Simulation summary

PBEsol run on Pt solute atom in the [001]-tilt Σ5 (210) symmetric grain boundary of bcc Mo, 0.89 nm² per solute atom (remark: the same calculation in r2SCAN missed its lab check) finished: segregation energy from a substitutional site in bulk Mo (negative if bound) (most stable site) = -1.12 eV